r2SCAN meta-GGA run on RuSr₃NaO₆ in R3̄c, No. 167 finished: theoretical band gap = 1.6 eV
r2SCAN meta-GGA run on CaNiGa2 in Cmcm, (010) surface, no spin finished: surface energy = 0.9 J/m2
HSE06 hybrid DFT run on HgCuAgSiSe₄ in I4̄, No. 82 finished: net moment = 0.0 μB/atom
DFT (PBEsol) run on GaZrY (001) surface in I4/mmm, No. 139 finished: surface energy = 0.9 J/m2
r²SCAN+rVV10 run on Ca2CdTeO6 in P21/c finished: shear modulus = 59 GPa, Young's modulus = 155 GPa
r2SCAN meta-GGA run on Al₁₅Fe₉O₃₂ in C2/m, No. 12 finished: theoretical band gap = 0.0 eV
r²SCANh run on Sr4Zr4O11 in Pm finished: theoretical least direct gap = 0.81 eV, density = 5.35 g/cm³, energy above competing phases = 58 meV/atom
r²SCAN+rVV10 run on VSc₈N₆ in R3̄, No. 148 finished: net moment = 0.0 μB/atom
r²SCAN+rVV10 run on SrLaAuS3 in Cmcm finished: volume = 24 Å³/atom
an optimally tuned hybrid (PBE-based) run on ZnGeTeO₆ in P4₂nm, No. 102 finished: tuned share of exact exchange at short range = 26.0 %, spread of the Wannier function that it's tuned on = 0.80 Å²
r2SCAN meta-GGA run on OsEu₂H₅ in I4mm, No. 107 finished: net moment = 0.0 μB/atom
r2SCAN meta-GGA run on filled Re3B-type V₃PN finished: bulk modulus = 248 GPa
r²SCAN+rVV10 run on BiYTe₃ (0001) surface in R3m, No. 160 finished: surface energy = 0.2 J/m2
r²SCAN+rVV10 run on Al₂MgSe₂S₂ (0001) surface in R3̄m, No. 166 finished: ionization energy = 5.8 eV
r²SCAN+rVV10 run on LaY3Sb4 in Cmmm finished: density = 6.00 g/cm³, energy above competing phases = 12 meV/atom, cohesive energy = 4.98 eV/atom, states at Fermi level = 0.10 per eV per atom
r²SCAN+rVV10 run on Cr₃RbO₈ in C2/m, No. 12 finished: net moment = 0.0 μB/atom
r2SCAN meta-GGA run on ScNiBa₂PO₃ in P4/nmm, No. 129, spin polarization neglected finished: volume = 17 Å³/atom
r2SCAN meta-GGA run on Ga₃PdZr₂ (312̄) surface in Cm, No. 8 finished: surface energy = 1.6 J/m2
r2SCAN meta-GGA run on Cu₃RuSc₄ in Im3̄m, No. 229 finished: density = 5.85 g/cm³, energy above competing phases = 19 meV/atom, cohesive energy = 4.62 eV/atom, states at Fermi level = 0.65 per eV per atom
r2SCAN meta-GGA run on Dy4Cd in I4/mmm finished: density = 8.64 g/cm³, states at Fermi level = 0.66 per eV per atom
r2SCAN meta-GGA run on RuMgLa₂O₆ in P2₁/c, No. 14 finished: density = 6.71 g/cm³, energy above competing phases = -25 meV/atom, cohesive energy = 6.17 eV/atom
r2SCAN meta-GGA run on V₂Mg₃O₈ in C2/m, No. 12 finished: density = 3.55 g/cm³, cohesive energy = 5.70 eV/atom; vs lab value: V2Mg3O8 (orthorhombic, Cmce): density 3.473 g/cm³ (calculated crystallographic density)
r2SCAN meta-GGA run on Ca12CrV7O32 in P1 finished: density = 3.55 g/cm³, energy above competing phases = 3 meV/atom, cohesive energy = 5.96 eV/atom
r2SCAN meta-GGA run on OsInO₄ (211̄) surface in P2₁/c, No. 14 finished: surface energy = 1.4 J/m2